Computed values

Crystal & Symmetry & Case & Functional & Magnesium-25 quadrupole coupling constant eQV_zz/h [MHz] & Voronoi spin population of the atom [electrons] \\
\hline
MgO & Fm-3m & Pt on Mg's site, charge +1, spin 1/2, about D4h symmetry, nucleus: Mg with 6 O at 2.02 to 2.11 Å, 4.28 Å from the atom with the most spin, mean of 2 alike & r²SCAN on HSE06 geometries & -4.39 & 0.011 \\